monoclinic-phase HfO2(-111) with no adsorbates, reaction CCTBA → CO* + C11H10Co2O5* (dissociative adsorption), 1.31 nm² cell; r²SCAN+rVV10 (remark: this method missed its lab check on barriers; a higher saddle may lie on the way; a lower path may exist); saddle-point energy relative to the separated reactants 1.13 eV; backward reaction barrier 1.26 eV
low-cristobalite SiO2(101) carrying 4.9 single (Q³) SiOH groups per 100 Å², reaction O-SiH2Me* + NH3 → O-SiHMe(NH2)* + H2 (co-reactant's ligand exchange; following O-H* + SiH3Me → O-SiH2Me* + H2; the grafted Si is bonded to one O of the surface), 1.63 nm² cell; rev-vdW-DF2//r²SCAN+rVV10 (remark: not checked against measurements); adsorption energy E_ads of the reactant (negative = exothermic) -0.75 eV; E_rxn (non-interacting reactants to non-interacting products) -0.91 eV; reaction energy ΔEr before product desorption, referenced to the separated reactants -0.97 eV; energy of desorption of the volatile reaction product 0.06 eV
a 4-atom Sn cluster on Si(111), with one CH3 on each top Si atom, lowest form found, unreacted with the surface; DFT (PBEsol) (remark: the same calculation in r2SCAN+rVV10 missed its lab check); Eb/n relative to isolated adatoms (positive = attractive) 2.19 eV; dissociation energy into adsorbed 2-atom and 2-atom clusters 4.22 eV
metathesis reaction Ir(CH3)3F3 + Al(CH3)3 → Ir(CH3)4F2 + Al(CH3)2F in the gas phase; transition-state theory with Eckart tunneling on PBE0-D3(BJ)//ωB97X-D3(BJ) (remark: not checked against measurements; part of the path wasn't followed, so the barrier may be higher; overstated, as the saddle lies below the reactants; the pair may be trapped as a complex; strong spin-orbit coupling is left out); log10(k∞/cm³ molecule⁻¹ s⁻¹) at 100 °C -9.5; log10(k∞/cm³ molecule⁻¹ s⁻¹) at 200 °C -9.8; log10(k∞/cm³ molecule⁻¹ s⁻¹) at 300 °C -10.5; log10(k∞/cm³ molecule⁻¹ s⁻¹) at 400 °C -11.3